WN2 in P6422
functional: r²SCAN
ΔH_f: -0.30 eV/atom

SrHfIr2Al in I-4m2
functional: r²SCAN
density of states N(E) averaged over approximately E_F ± 0.4 eV: 0.489 states/eV per atom

TlTaF6 in R-3m
functional: r²SCAN
lattice parameter a: 7.726 Å
unit-cell parameter c: 7.763 Å

TlBi2Cl7 in P-1, point defect V_{Tl}×, 40-atom supercell, referenced to the pure elements
functional: LDA
remark: doubtful: it includes the strain energy of another functional's geometry
formation enthalpy: 3.40 eV

Sc5SiSe3S in Cm
functional: r²SCAN
ρ_calc: 4.350 g/cc
mean NN distance: 2.641 Å
lattice parameter a: 12.12 Å
cell parameter along the b axis: 5.409 Å
unit-cell parameter c: 8.566 Å
conventional unit-cell parameter β: 134.8 deg

Ga6N2As3Sb in Pmm2
functional: AM05
ΔH_f: -0.20 eV/atom

AgBS2 in C2/c, (001) facet, film thickness 4.6 Å
functional: BEEF-vdW
conduction band minimum below the vacuum level: 3.99 eV

Mg6Se2STe3 in P31m
functional: r²SCAN
cell volume per atom: 29.1 Å3/atom

GaBNP in C2/m, sheet, 1 layer
functional: r2SCAN+D3(BJ)
conduction band minimum below the vacuum level: 3.88 eV

In3PSb2 in P-3m1, neutral P-on-Sb antisite, 24-atom cell, from the pure elements
functional: MS-PBEl
remark: doubtful: it includes the strain energy of another functional's geometry
formation enthalpy: 0.30 eV

Ti4AlSb in C2/m
functional: GGA-PBEsol
density of states N(E) averaged over approximately E_F ± 0.2 eV: 0.869 states/eV per atom
VRH shear modulus G: 65.48 GPa
Hill-averaged Young's modulus: 167.2 GPa
ν_VRH: 0.277
speed of sound (longitudinal, polycrystalline): 6.173 km/s
polycrystalline transverse sound velocity: 3.429 km/s

Cr2TiO4 in C2/c, point defect Nb_{Ti}, 1-in-4 replacement
functional: PBE0
calculated energy gap between occupied and unoccupied states: 2.179 eV
net magnetic moment of the simulation cell (spin only): 1 Bohr magnetons
maximum atom-resolved spin moment: 3.178 Bohr magnetons

YSc2InN4 in Cmmm, point defect Ge_{In}, 1-in-6 replacement
functional: r2SCAN+D3(BJ)
remark: doubtful
energy of substitution: 1.20 eV

ordered Ba0.25Ca0.75Al2 in Cm
functional: LDA
density of states N(E) averaged over approximately E_F ± 0.4 eV: 0.524 states/eV per atom

Co5NiGa6, (010) film, about 12 Å thick ({110} on the underlying cubic axes)
functional: mBEEF
remark: doubtful
work function Φ: 4.51 eV

Sr2Ag2PBi in P3m1, (11-20) facet, film thickness 9.3 Å
functional: N12
calculated min. direct gap: 0.631 eV

Zr3O in P6322, Nb substituting for Zr, 1 in 18
functional: r²SCAN
lattice parameter a: 5.630 Å
unit-cell parameter c: 5.185 Å
mean distance between the dopant and its 2 nearest neighbours: 2.227 Å
relative variation of the volume per atom: -1.060 %

Co4Pd2Ni in R3m
functional: GGA-PBEsol
density of states N(E) averaged over approximately E_F ± 0.4 eV: 1.166 states/eV per atom
DOS spin polarization near E_F: -62.84 %
maximum atom-resolved spin moment: 1.857 Bohr magnetons

CsAuClF2 in C2/m
functional: r2SCAN+SOC
cell volume per atom: 27.3 Å3/atom

AuInSn in F-43m
functional: LAK
remark: doubtful
density of states N(E) averaged over approximately E_F ± 0.4 eV: 0.273 states/eV per atom

In3GaAl4SbAs7 in Pm
functional: GGA-PBEsol
cell volume per atom: 25.6 Å3/atom

GeCr2VSe4S2 in P1
functional: HSE
net magnetization: 0.71 μ_B/atom

CrPd14Te in P4/mmm, point defect Cr_{Pd}× (site 4 of 5), supercell of 32 atoms
functional: r²SCAN
density of states N(E) averaged over approximately E_F ± 0.4 eV: 1.056 states/eV per atom
DOS spin polarization near E_F: 25.32 %
net magnetic moment of the simulation cell (spin only): 9.665 Bohr magnetons
maximum atom-resolved spin moment: 3.440 Bohr magnetons

Al4PAsSb2 in I-4, point defect Pb_{Al}, 1-in-16 replacement
functional: mBJ
calculated width of the largest electronic gap close to E_F: 0.681 eV
calculated energy gap between occupied and unoccupied states: 0.000 eV

RhAg3Zn4 in P4/mmm, (110) facet, film thickness 10.8 Å
functional: LDA
remark: doubtful
density of states N(E) averaged over approximately E_F ± 0.2 eV: 0.332 states/eV per atom

Ba4SbBr5 in C2/m, point defect Se_{Br} (3-fold site), 1-in-15 replacement
functional: r²SCAN
net magnetic moment of the simulation cell (spin only): 1 Bohr magnetons
maximum atom-resolved spin moment: 0.282 Bohr magnetons

Y2TiPd9 in P4/mmm, point defect Pd_{Y}×, supercell of 24 atoms
functional: r²SCAN
average nearest-neighbor outward relaxation at the defect site: -0.038 Å
largest host-atom relaxation distance: 0.112 Å

NbMoPt14 in P4/mmm, neutral N interstitial, 32-atom cell
functional: r2SCAN+SOC
density of states N(E) averaged over approximately E_F ± 0.4 eV: 0.801 states/eV per atom

V5Ru6Zn in Cmmm, (010) surface, 6.3 Å film
functional: r2SCAN+SOC
calculated band gap: 0.00 eV

Pd3Ni3GeSi5 in P4mm, point defect O_{i}×, supercell of 48 atoms
functional: GGA-PBEsol
density of states N(E) averaged over approximately E_F ± 0.4 eV: 0.310 states/eV per atom

Ca3Sc3ZnS8 in R-3m, neutral S interstitial, 60-atom cell, from the pure elements
functional: GGA-PBEsol
formation enthalpy: 1.04 eV

Sn2Zr3Se8 in C2/m
functional: r2SCAN-L
calculated min. direct gap: 1.049 eV